Crystal; System; Functional; Remark; Core-level Ru 3d5/2 binding energy (from the Fermi level, calibrated to one measured line) [eV]; Core-level Ru 3d5/2 binding-energy shift (relative to the substrate's own line) [eV]; Initial-state part of the Ru 3d5/2 shift (relative to the substrate's own line) [eV]; Final-state (screening) part of the Ru 3d5/2 shift (relative to the substrate's own line) [eV]
clean Ru(0001); "surface Ru atom (bonded to 9 Ru, and to N of the adsorbate; 0.1 Å above the adsorbate-free surface's top heavy atom) beside reacted SiH2(NEt2)2 (split into C8H20N2Si (on Ru) and 2 × H (on Ru)), coverage = 0.63/nm2"; r2SCAN ΔSCF on r2SCAN+rVV10 geometries; "its lab check passed, but had no case like this; other products may be lower"; 279.80; -0.19; -0.15; -0.04